1. TiSc₂As₃(110) (space group I4/mmm, No. 139), 5.3 Å slab: MVS electronic DOS in a window of about ±0.2 eV centered on the Fermi energy 0.365 states/eV per atom
2. Tl₂MgSiTe₃Se (space group Cm, No. 8): DFT (PBEsol) ΔH_f -0.42 eV per atom
3. CuPt₃Sc₃Ge₂ (space group P6̄2m, No. 189): DFT (r2SCAN) length of lattice vector a 6.598 Å, c lattice constant 3.969 Å, mass density 10.31 g/cm³, average nearest-neighbor distance 2.586 Å, min. internuclear distance 2.539 Å
4. Ga7P3As2Sb2 (space group Cm), neutral P vacancy (site 2 of 3), 42-atom cell: DFT (PBEsol) (remark: doubtful: it relaxed to a cell whose proportions differ from the given one's by over 8%) theoretical HOMO-LUMO energy gap ΔE_HL 0.000 eV
5. Al₂MgSe₄ (space group I4̄, No. 82): PBEsol+D3(BJ) theoretical largest gap near E_F 2.563 eV, theoretical HOMO-LUMO energy gap ΔE_HL 2.563 eV
6. Nb2Mo (space group I4/mmm): r2SCAN+rVV10 electronic DOS in a window of about ±0.2 eV centered on the Fermi energy 0.897 states/eV per atom, ⟨v_F⟩ 5.336 10⁵ m/s
7. In₇P₅Sb₂ (space group P1, No. 1), neutral antisite phosphorus on the antimony sublattice (PSb) (site 1 of 2), 28 atoms per supercell: B3LYP theoretical largest gap near E_F 0.841 eV, theoretical HOMO-LUMO energy gap ΔE_HL 0.841 eV
8. HgSe(100) (space group Pmmn, No. 59), 4.3 Å slab: DFT (PBEsol) surface energy per unit area 0.16 J/m^2
9. Al₃CuRh₂(101) (space group P4/mmm, No. 123), 11.2 Å slab: OFR2 electronic DOS in a window of about ±0.2 eV centered on the Fermi energy 0.409 states/eV per atom
10. Zn₆Ru (space group Fm3̄m, No. 225): DFT (PBEsol) V/N 14.7 Å³/atom
11. Au5Cu (space group P-62m), (10-10) surface, 8.5 Å film: PET-OMat-S (machine-learned potential) surface energy per unit area 0.90 J/m^2
12. AgScSe₂(101̄0) (space group P3̄m1, No. 164), 6.7 Å slab: hybrid DFT (HSE06) ionization potential 6.06 eV
13. EuCl2 (space group Pnma), (010) surface, 4.4 Å film: DFT (r2SCAN) electron affinity χ 2.24 eV
14. HfSc₃C₂S₂ (space group P3m1, No. 156), phosphorus substitutional on sulfur (PS) (next to 3 Hf and 3 Sc), 1 of 8 replaced: r2SCAN+SOC (remark: doubtful: it includes the strain energy of another functional's geometry) ΔE_sub 1.40 eV
15. Sn₂In₃RhSc₃(101̄0) (space group P6̄2m, No. 189), 12.7 Å slab: PET-OMAD-S (machine-learned potential) surface energy per unit area 0.87 J/m^2
16. ordered Mg₀.₅Hg₀.₅S(010) (space group Cm, No. 8), 7.6 Å slab: DFT (r2SCAN) surface energy per unit area 0.39 J/m^2